Computed values

Ba₄SrGaAl₅ in P6̄m2, hexagonal, neutral aluminum vacancy (V(Al)) (6-fold site), 33-atom cell by r²SCAN+D4 → average DOS within approximately ±0.4 eV of the Fermi level 0.643 states/eV per atom
LaNiBi in F4̄3m, cubic, (110) face, 7.0 Å film by HSEsol (remark: doubtful: it includes the strain energy of another functional's geometry) → γ_surf 1.08 J/m²
Ca₂Ga₂Al₅ in P4/mmm, tetragonal, neutral aluminum vacancy (V(Al)) (12-fold site), 36-atom cell, from the pure elements by DFT (PBEsol) → ΔE_f 0.53 eV
LaAg₄Zn in F4̄3m, cubic, substitutional gold impurity at the silver site (Au(Ag)), 1 in 16 by BEEF-vdW (remark: doubtful: it includes the strain energy of another functional's geometry) → substitution energy -0.51 eV
Ta₃W₄Cr in P4/mmm, tetragonal, substitutional molybdenum impurity at the tungsten site (Mo(W)) (14-fold site), 1 in 16 by HSE06 hybrid DFT → substitution energy -0.04 eV
La₄GeSb, (001) film, about 9 Å thick (on the ordered crystal's own axes), with As for the outermost Sb by vdW-DF3-opt2 → average DOS within approximately ±0.2 eV of the Fermi level 1.626 states/eV per atom
ZnGeSn₂O₆ in R3, rhombohedral, substitutional aluminum impurity at the germanium site (Al(Ge)), 1 in 4 by r2SCAN meta-GGA → substitution energy -4.91 eV
Fe₂Mo in P6₃/mmc, hexagonal, (101̄0) face, 4.0 Å film by HSE06 hybrid DFT (remark: doubtful) → workfunction 4.18 eV
UAl3 in Pm-3m, neutral Al vacancy, 32-atom cell, U-rich by HSE06 hybrid DFT (remark: doubtful: it includes the strain energy of another functional's geometry) → ΔE_f 1.87 eV
YbPdBi in F4̄3m, cubic, (110) face, 7.0 Å film by v2-sregTM → average DOS within approximately ±0.2 eV of the Fermi level 0.820 states/eV per atom
Ge₂PtS₂Te₂ in C2/m, monoclinic, sheet, 1 layer by rVV10 → ionization potential (IP) 5.99 eV
HfPd2Cu in I4/mmm by SevenNet-0 (machine-learned potential) → elastic stiffness constant C44 42.47 GPa, Poisson's ratio (Voigt–Reuss–Hill average) 0.416, aggregate compressional wave velocity V_P 4.088 km s⁻¹, speed of sound (shear waves, polycrystal) 1.553 km s⁻¹, θ_D from the mean sound velocity 209.4 K
As3 Mo3 Rb2 in P-6m2, No. 187, potassium replacing rubidium (site 1 of 2), 1 in every 8 substituted by r²SCAN+D3(BJ)-ATM → substitution energy 0.10 eV
FrMnBr₃ in P6₃/mmc, hexagonal by DFT (PBEsol) (remark: not the ground state; doubtful) → m_h* (harmonic average over directions) 1.134 m0
A-site-ordered perovskite SrFe₄Cu₃O₁₂, neutral iron vacancy (V(Fe)), 40-atom cell, from the pure elements by DFT (PBEsol) (remark: doubtful) → ΔE_f 4.18 eV
V₁₁Ru in C2/m, monoclinic, substitutional tungsten impurity at the vanadium site (W(V)) (site 1 of 5), 1 in 22 by OFR2 → average DOS within approximately ±0.4 eV of the Fermi level 1.265 states/eV per atom